Calculated properties

crystal & system & functional & remark & trap energy E$_T$ − E$_V$ for the +2/+1 transition, with respect to the In$_{0.5}$Ga$_{0.5}$As valence band [eV] \\
\hline
In vacancy near where Al$_2$O$_3$ meets the cation-terminated (001) face of In$_{0.5}$Ga$_{0.5}$As & in the In$_{0.5}$Ga$_{0.5}$As slab, 0.3 Å away from its lower cation-terminated (001) boundary with Al$_2$O$_3$ (interface no. 2), bonded neighbours 2 As and 3 O & TASK & one site in one model; one charge is only metastable; the defect moves or rebonds away from this site; includes a wider rearrangement of the stack; not converged with the cell's size; the same calculation in HSE06 missed its lab check & -1.15 \\